Computed values

cubic Y2O3 [Ia-3], Ca on Y's site next to Si on Y's site, charge +1, C1 symmetry, local vibrational mode: the 2nd highest of 4, mainly a stretch of O-Si
functional: PBEsol at r2SCAN's lattice
remark: its lab check passed, but had no case like this
harmonic wavenumber ν̃: 736 cm-1

clean Mo(110) surface, band of the C-H stretch of CH bonded to two C and Co (the higher in wavenumber of 2 such; 3 modes per cell) at the reacting site after the step CoCp(CO)2 → Co(C5H5)(CO)* + CO*, 1.1 nm² cell
functional: r2SCAN+rVV10
remark: such values missed their lab check in r2SCAN+rVV10; the product may have lower forms
mean harmonic wavenumber weighted by IR intensity: 3233 cm-1
anharmonic frequency (Morse estimate): 3108 cm-1
harmonic wavenumber after deuteration (H → D): 2403 cm-1

β-Si3N4(0001) with 6.0 NH2 and 6.0 NH per nm², band of the symmetric N-H stretch of NH2 bonded to Hf (one mode per cell) at the reacting site before the step N-Hf(NH2)(NEtMe)2* + NH3 → N-Hf(NH2)2(NEtMe)* + HNEtMe (earlier: Hf(NEtMe)4 binds at N-H and loses NEtMe as HNEtMe, then NH3 replaces the grafted group's NEtMe with NH2, releasing HNEtMe), 1.5 nm² cell
functional: r2SCAN+rVV10
remark: such values missed their lab check in r2SCAN+rVV10
band position (harmonic approximation): 3476 cm-1
anharmonic frequency (Morse estimate): 3316 cm-1
harmonic wavenumber after deuteration (H → D): 2514 cm-1

HfO<sub>2</sub> (amorphous, surface OH: 6.7 nm⁻²), band of the O-H stretch of OH bonded to two Hf (the lower in wavenumber of 2 such; one mode per cell) at the reacting site after the step O-HfCl3* + H2O → O-HfCl2(OH)* + HCl (earlier: HfCl4 binds at O-H and loses Cl as HCl), 1.2 nm² cell
functional: rev-vdW-DF2
remark: such values missed their lab check in r2SCAN+rVV10; one small patch, and a learned potential made the glass; the product may have lower forms
band position (harmonic approximation): 3576 cm-1

low-cristobalite SiO<sub>2</sub>(101) (single-silanol coverage: 4.9 nm⁻²), band of the torsion of CH3 bonded to C (mixed with the skeletal bend at N bonded to two C and Si; rock of CH3 bonded to C; one mode per cell) at the reacting site after the step O-SiMe3* + SiH2(NEt2)2 → O-SiH2(NEt2)* + SiMe3(NEt2) (earlier: SiMe3(NMe2) binds at O-H and loses NMe2 as HNMe2), 1.6 nm² cell
functional: r2SCAN+rVV10
remark: such values missed their lab check in r2SCAN+rVV10; the product may have lower forms; less sure, as it couples to atoms that were held
band position (harmonic approximation): 334 cm-1
harmonic wavenumber after deuteration (H → D): 282 cm-1

diamond-cubic Ge [Fd-3m], Ga on Ge's site next to interstitial H, at the measured lattice, charge 0, Cs but nearly C3v symmetry, local vibrational mode: the highest of 3, mainly a stretch of Ge-H
functional: DFT-PBEsol
remark: rough, as the stretch pulls hard on its neighbours
vibrational wavenumber in the harmonic approximation using a cell with 64 sites and a single k point: 1879 cm-1

hexagonal GaN, pair made of N-site P and the N self-interstitial (P<sub>N</sub>–N<sub>i</sub>), charge 0, Cs symmetry, local vibrational mode: the 3rd highest of 4, shared by the defect's N and P, in a phonon gap
functional: DFT-r2SCAN
remark: its lab check passed, but had no case like this
harmonic wavenumber ν̃: 390 cm-1
harmonic LVM frequency (defect nitrogen as ¹⁵N instead of ¹⁴N): 384 cm-1

hydroxylated α-Al<sub>2</sub>O<sub>3</sub>(0001) with a bridging OH density of 15.3 nm⁻², band of the O-H stretch of hydrogen-bonded OH bonded to two Al (the lower in wavenumber of 2 such; 3 modes per cell) at the reacting site before the step O-SiMe3* + ZnEt2 → O-ZnEt* + SiMe3Et (earlier: SiMe3(NMe2) binds at O-H and loses NMe2 as HNMe2), 1.4 nm² cell
functional: rev-vdW-DF2
remark: such values missed their lab check in r2SCAN+rVV10
mean harmonic wavenumber weighted by IR intensity: 3434 cm-1

cubic GaSb, pair made of a Ga vacancy defect and interstitial H (Vac<sub>Ga</sub>–H<sub>i</sub>), charge -2, C3v symmetry, local vibrational mode: the 2nd highest of 2, a bend or wag of H across its bond to Sb, 2-fold degenerate
functional: DFT-r2SCAN
remark: less sure, as it changed much with one k-point
harmonic wavenumber ν̃: 388 cm-1
harmonic LVM frequency ω after D-for-H substitution at the defect: 284 cm-1

Si0.5Ge0.5(100), with OH on each dimer's Si and H on its Ge, on alternate sides of the row, band of the bend of GeH bonded to Ge and two Si (2 modes per cell) at the reacting site before the step O-H* + Hf(NMe2)4 → O-Hf(NMe2)3* + HNMe2, 1.2 nm² cell
functional: rev-vdW-DF2
remark: one random arrangement of the alloy
mean harmonic wavenumber weighted by IR intensity: 530 cm-1

clean Si(001)-2×1, band of the bend of SnH bonded to three Si (2 modes per cell) at the reacting site after the step GeH4(g) → GeH3* + H* (at the two atoms of one dimer (bare Si and bare Sn)), 2.4 nm² cell
functional: rev-vdW-DF2
remark: the product may have lower forms
mean harmonic wavenumber weighted by IR intensity: 433 cm-1

InGaZnO<sub>4</sub> (amorphous, surface OH: 6.9 nm⁻²), band of the Ga-O stretch of OH bonded to Ga and Hf (mixed with the Hf-O stretch of OH bonded to Ga and Hf; one mode per cell) at the reacting site after the step O-HfCl3* + H2O → O-HfCl2(OH)* + HCl (earlier: HfCl4 binds at O-H and loses Cl as HCl), 1.2 nm² cell
functional: rev-vdW-DF2
remark: such values missed their lab check in r2SCAN+rVV10; one small patch, and a learned potential made the glass; other bonds also changed, which the equation doesn't show; the product may have lower forms; less sure, as it couples to atoms that were held
band position (harmonic approximation): 439 cm-1